First-principles data

formula	symmetry	experiment	method	result
TiSi	Cmmm	-	DFT-r2SCAN	lattice parameter along the a axis 3.630 Å; lattice parameter b 4.178 Å; length of lattice vector c 3.805 Å
rock-salt CaO	Fm-3m	a = 4.811 Å (cubic, powder, phase in biochar gasified at 700 C, XRD Rietveld refinement), density = 3.3 g/cm³ (298 K)	DFT-PBEsol	lattice parameter along the a axis 4.776 Å; mass density 3.419 g/cm³; average nearest-neighbor distance 2.388 Å; shortest interatomic distance 2.388 Å